Calculated properties

## hydrogen-terminated silicon (100)-(2×1) with singly capped dimer atoms and 6.8 × 10¹⁴ cm⁻² of chlorine in place of hydrogen, recoil ejection of SiCl from the surface, single trajectory, recoil energy 9.526 eV, whole SiCl group kicked along the outward surface normal, 3 Si–Si bonds to the surface, group's Si atom 1.94 Å below the topmost atom, 1.18 nm² cell, 0 K
r2SCAN molecular dynamics results
restoring force on SiCl at 120.21 fs: 0.69 eV/Å
restoring force on SiCl at 153.44 fs: 0.34 eV/Å